DFT results

An O atom (in C2H5O2; bonded to C, and to Si of the surface) of reacted acetic acid (turned into C2H5O2 (with H from the slab, on Si)) on Si(110), with one H on each top Si atom (coverage 0.80 per nm²) was studied in HSE06 ΔSCF on r2SCAN+rVV10 geometries (remark: other products may be lower), where its core-level O 1s binding energy (from the vacuum level of the adsorbate-free surface, calibrated to one measured line) equals 536.24 eV.

An O atom (in C6H18N3O3Sn; bonded to O and C; accepting an H bond from O) of the adsorbed product of the step O-Sn(NMe2)3* + O3 → O-Sn(NMe2)2(NMeCH2-OOOH)* (earlier: Sn(NMe2)4 binds at O-H and loses NMe2 as HNMe2) on α-cristobalite SiO2(101) with 4.9 single silanols per nm² (coverage 0.61 per nm²) was studied in r2SCAN ΔSCF on r2SCAN+rVV10 geometries (remark: its lab check passed, but had no case like this; the product may have lower forms; less sure, as electrons probably drifted into a level that the hole pulls down), where its core-level O 1s binding energy (from the vacuum level of the adsorbate-free surface, calibrated to one measured line) equals 539.28 eV, its core-level O 1s binding-energy shift (relative to the substrate's own line) equals 1.31 eV and its final-state (screening) part of the O 1s shift (relative to the substrate's own line) equals -0.74 eV.

An O atom (in C4MoO4; bonded to C and Mo) of reacted Mo(CO)6 (split into C4MoO4 (on Rh) and 2 × CO (on Rh)) on bare Rh(111) (coverage 1.01 per nm²) was studied in r2SCAN ΔSCF on r2SCAN+rVV10 geometries (remark: its lab check passed, but had no case like this; other products may be lower), where its core-level O 1s binding energy (from the Fermi level, calibrated to one measured line) equals 530.83 eV.

An O atom (in CH3O; bonded to C, and to 3 Mo of the surface) of reacted MeOH (split into CH3O (on Mo) and H (on Mo)) on bare Mo(110) (coverage 0.89 per nm²) was studied in PBEsol ΔSCF on r2SCAN+rVV10 geometries (remark: other products may be lower), where its core-level O 1s binding energy (from the Fermi level, calibrated to one measured line) equals 532.42 eV.

Within PBEsol ΔSCF on r2SCAN+rVV10 geometries, a surface O atom (bonded to 2 In, and to Si of the adsorbate; level with the adsorbate-free surface's top heavy atom) beside the adsorbed product of the step O-H* + SiMe3(NMe2) → O-SiMe3* + HNMe2 on hydroxylated bixbyite In2O3(111), with 3.4 bridging OH per nm² (coverage 0.56 per nm²) (remark: its lab check passed, but had no case like this; the product may have lower forms) is found to have a core-level O 1s binding energy (from the vacuum level of the adsorbate-free surface, calibrated to one measured line) of 534.63 eV and a core-level O 1s binding-energy shift (relative to the substrate's own line) of 0.58 eV.

An O atom (bonded to C, and to Ru of the surface) of intact adsorbed CF3COOH on (2×2)-O/Ru(0001) (0.25 ML, hcp hollow) (areal coverage of 0.99 per square nanometer) was studied in PBEsol ΔSCF on r2SCAN+rVV10 geometries (remark: its lab check passed, but had no case like this), where its core-level O 1s binding energy (from the Fermi level, calibrated to one measured line) equals 532.33 eV.

A surface O atom (bonded to 3 Hf, and to Sn of the adsorbate; 1.1 Å below the adsorbate-free surface's top heavy atom) beside reacted Sn(NMe2)4 (turned into C8H25N4Sn (with H from the slab, on Hf and O)) on hydroxylated monoclinic HfO2 (-111) facet with 2.3 terminal OH and 2.3 μ-OH groups per nm² (areal coverage of 0.76 per square nanometer) was studied in r2SCAN ΔSCF on r2SCAN+rVV10 geometries (remark: its lab check passed, but had no case like this; other products may be lower), where its core-level O 1s binding energy (from the vacuum level of the adsorbate-free surface, calibrated to one measured line) equals 535.27 eV, its core-level O 1s binding-energy shift (relative to the substrate's own line) equals 0.07 eV, its initial-state part of the O 1s shift (relative to the substrate's own line) equals 0.17 eV and its final-state (screening) part of the O 1s shift (relative to the substrate's own line) equals -0.10 eV.

A surface O atom (bonded to Ta, and to Al of the adsorbate; 1.2 Å below the adsorbate-free surface's top heavy atom) beside the adsorbed product of the step O-H* + AlMe3 → O-AlMe2* + CH4 on amorphous Ta2O5 with 4.7 OH groups/nm² (areal coverage of 0.79 per square nanometer) was studied in HSE06 ΔSCF on r2SCAN+rVV10 geometries (remark: its lab check passed, but had no case like this; one small patch, and a learned potential made the glass; the surface is metastable, as it has a lower form; the product may have lower forms), where its core-level O 1s binding energy (from the vacuum level of the adsorbate-free surface, calibrated to one measured line) equals 534.62 eV and its core-level O 1s binding-energy shift (relative to the substrate's own line) equals -0.69 eV.